Calculated properties

Compound  Symmetry  Theory  Formation energy [eV per atom]
MgCd2ZnTe4  P-42m  DFT-PBEsol  -0.49